bare θ-TaN(0001), ending in Ta, surface Ta atom (bonded to H and 3 N, and to O of the adsorbate; level with the adsorbate-free surface's top heavy atom) beside reacted acetic acid (split into C2H3O (on Ta), O (on Ta) and H (on Ta)), adsorption density 1.12 nm⁻² by RPBE ΔSCF on r2SCAN+rVV10 geometries (remark: its lab check passed, but had no case like this; the surface is metastable, as it has a lower form; other products may be lower) -> Ta 4f7/2 chemical shift referenced to the substrate's own Ta 4f7/2 line -0.30 eV